{"formula": "Cd3S2Te", "sg": "Cm, no. 8", "case": "Mn_Cd defect (next to 3 S and 1 Te), 1 out of 15", "xc": "GGA-PBEsol", "calculated largest gap near EF [eV]": 0.421, "calculated energy separation between the highest filled and lowest empty states [eV]": 0.421}
{"formula": "RhCoP", "sg": "P4/nmm", "xc": "r²SCAN", "volume per atom [Å3/atom]": 12}
{"formula": "MgZrN2", "sg": "I41/amd", "case": "(101) surface, 16.0 Å film", "xc": "HISS", "IP [eV]": 5.2}
{"formula": "TiPt2Se3Te3", "sg": "P3m1", "case": "Br substituting for Te (site 3 of 3), 1 in 12", "xc": "PBEsol+DMFT", "maximum long-time d-shell magnetic moment in the paramagnetic phase [Bohr magnetons]": 0.485, "largest instantaneous d-shell moment m_inst [Bohr magnetons]": 1.517}
{"formula": "alpha′-Ag3In", "sg": "Pm-3m", "case": "(111) surface, 4.8 Å film", "xc": "r²SCAN", "remark": "doubtful: the k-mesh, or the interpolation on it, may be too coarse", "electronic DOS in a window of about ±0.2 eV centered on the Fermi energy [states/eV per atom]": 0.162}
{"formula": "lanthanum zinc fluoride LaZnF5", "sg": "C2/c, no. 15", "case": "Cu_i^{0} defect, supercell size: 28 atoms, reference: pure elements", "xc": "r²SCAN", "E_f [eV]": 3.2}
{"formula": "Zr3CoNi2Al3", "sg": "P-62m", "case": "(10-10) surface, 17.6 Å film", "xc": "r²SCAN", "electron work function [eV]": 3.7}
{"formula": "Zr-Zn compound Zr2Zn3", "sg": "P4/mbm, no. 127", "case": "v_Zn^{0} defect (9-fold site), 30-atom simulation cell, Zr-rich chemical potentials", "xc": "HSE", "remark": "doubtful: it includes the strain energy of another functional's geometry", "E_f [eV]": 1.3}
{"formula": "Cr2ZrS4", "case": "(001) film, about 11 Å thick (on the ordered crystal's own axes), with Se for the outermost S", "xc": "HSE", "electronic DOS in a window of about ±0.2 eV centered on the Fermi energy [states/eV per atom]": 0.245, "spin polarisation of the electronic states near the Fermi level [%]": 42.32, "largest single-site spin moment (m_max) [Bohr magnetons]": 2.987}
{"formula": "Hg2As3Br", "sg": "C2/c, no. 15", "xc": "HISS", "calculated Eg^dir [eV]": 2.087}
{"formula": "stannite copper cadmium tin sulfide", "sg": "I-42m, no. 121", "case": "Ca_Cu defect, 1 out of 8", "xc": "HSE", "remark": "doubtful: it includes the strain energy of another functional's geometry", "substitutional energy [eV]": -1.5}
{"formula": "Y-Zn-Ga compound Y3ZnGa2", "sg": "P-3m1, no. 164", "case": "v_Y^{0} defect (next to 7 Ga and 1 Zn), supercell size: 36 atoms, reference: pure elements", "xc": "LDA", "remark": "doubtful: it includes the strain energy of another functional's geometry", "E_f [eV]": 2.1}